Simulation summary

reaction Co(iPr-amd)2* → Co(CH3CH(CH3)NC(CH2)NCH(CH3)CH3)(iPr-amd)* + H* on Si-terminated CoSi2(111) precovered with 6.1 H per nm², 1.49 nm² cell, iPr-amd: N,N'-diisopropylacetamidinate; optB88-vdW//rev-vdW-DF2 (remark: the same calculation in rev-vdW-DF2 missed its lab check on clean surfaces' barriers; the clean surface was searched harder than the layer); ΔE$_{TS}$ relative to the clean surface (gas-phase reference for both) 0.58 eV
monoclinic HfO$_{2}$ (P2$_{1}$/c), Pd$_\text{Hf}$, charge -3, spin 1/2, about C1 symmetry, nucleus: Hf with 7 O at 1.95 to 2.29 Å, 3.67 Å from the atom with the most spin; r2SCAN on HSE06 geometries (remark: hardly checked against measurements for such a metal; the isotropic part lacks core polarization); isotropic component of the ¹⁷⁷Hf hyperfine tensor 4.60 MHz; axial part (A∥ − A$_{iso}$)/2 of the ¹⁷⁷Hf hyperfine tensor -0.41 MHz
the reaction Ni(CH2CHCH2)(Cp)* → Ni(CH2CHCH2)* + (Cp)* on Al/Ni-terminated NiAl(110) precovered with 2.1 CH3CH(CH2)CH3 per nm², 0.94 nm² cell; RPBE//rev-vdW-DF2 (remark: DFT didn't follow the whole path); E$_{TS}$ − E(gas-phase reactant) 2.00 eV
amorphous In-Zn oxide (In:Zn = 2:1), O atom (bonded to 2 In and 2 Zn; 3.18 Å from the defect) at an O vacancy holding two H (charge +2; as one H on metal and a hydroxyl; the missing O was bonded to 2 In and 2 Zn; nearest metals Zn at 2.2 Å, In at 2.2 Å, Zn at 2.3 Å, In at 2.6 Å and In at 2.9 Å); LAK on r2SCAN geometries (remark: such values missed their lab check; a learned potential made the glass; includes a lasting rearrangement of the glass); ¹⁷O quadrupole coupling constant (C_Q) 1.46 MHz